Li3Ga2 (#166) was studied in r2SCAN meta-GGA, where its energy of formation equals -0.35 eV/atom.
MgCdSn2P4 (I-42m) was studied in r²SCAN with independent particles and r²SCAN's gap, where absorption reaches 1 per μm, where its photon energy at which absorption reaches 1 per μm equals 0.92 eV.
In experiments on H2O (I41/amd), the density is 1.5 g/cm³ (ice VIII, 110 K). Within rev-vdW-DF2, ice VIII (H2O) (I41/amd) is found to have a density of 1.58 g/cm³ and an energy above competing phases of 24 meV/atom.
Within a learned potential, harmonic, on a structure that the potential relaxed and DFT didn't, Cs2BIBr6 (#15) is found to have a lowest optical phonon at Γ (negative if imaginary) by a learned potential of 12 cm⁻¹, a highest phonon at Γ without the LO shift by a learned potential of 630 cm⁻¹, a lowest phonon among the waves that double the cell (negative if imaginary) by a learned potential of 7 cm⁻¹, a most imaginary phonon (negative, or 0 if there is none) by a learned potential of 0 cm⁻¹, a top of the phonon spectrum by a learned potential of 637 cm⁻¹ and a mean phonon frequency by a learned potential of 138 cm⁻¹.
Within r2SCAN meta-GGA, Au3HgBi2 (#187) is found to have an energy of formation of 0.02 eV/atom.
CsZnSb2 (P21/c) was studied in r2SCAN meta-GGA, where its volume equals 38.4 Å³/atom.
YCu4In (#216) was studied in r2SCAN meta-GGA, where its energy of formation equals -0.30 eV/atom.
Within r2SCAN meta-GGA, LiCu3Te2 (#122) is found to have a volume of 19.6 Å³/atom.
CdZn4Se5 (#119) was studied in r2SCAN meta-GGA, where its energy of formation equals -0.82 eV/atom.
Within r2SCAN meta-GGA, ThRh3 (#221) is found to have a phonon-limited resistivity at 300 K along the best direction in r2SCAN of 12.63 μΩ cm, a ratio of the highest to the lowest resistivity by direction in r2SCAN of 1, a phonon-limited resistivity at 77 K by Ziman's formula in r2SCAN of 2.26 μΩ cm, a rise of the phonon-limited resistivity with temperature at 300 K in r2SCAN of 0.35 % per K, a Drude lifetime of the electrons at 300 K in r2SCAN of 11.5 fs and a plasma energy in r2SCAN of 5.80 eV.
Within r2SCAN meta-GGA, LiRuRhGe (#216) is found to have an energy of formation of -0.38 eV/atom.
Cs2TeBr6 (#164) was studied in r²SCAN+rVV10, where its density equals 4.51 g/cm³, its energy above competing phases equals 27 meV/atom and its cohesive energy equals 2.66 eV/atom.